## pseudomorphic palladium on hafnium (0001)
r2SCAN+rVV10 results
remark: this method missed its lab check on wetting; the slab's magnetism may be an artefact
Eb per atom at 1 ML vs. free atoms (positive = bound): 5.62 eV
burial energy per atom of the first monolayer, below the substrate's top layer: 0.60 eV

## pseudomorphic Pt on bare cubic TaN(100)
rev-vdW-DF2 results
remark: the same calculation in r2SCAN+rVV10 missed its lab check on wetting; the program warned about an electronic state; depends on the slab's thickness, as the crystal is unstable; includes a change of the substrate itself; a soft, vacancy-free slab, unlike the real crystal; the slab's layers can slide, which moves energies by 0.2 eV
Eb per atom at 1 ML vs. free atoms (positive = bound): 5.91 eV